| formula | symmetry | case | functional | remark | γ_surf [J m-2] |
|---|---|---|---|---|---|
| AuNiSb | F-43m | (110) surface, 6.4 Å film | LDA | doubtful: it includes the strain energy of another functional's geometry | 1.15 |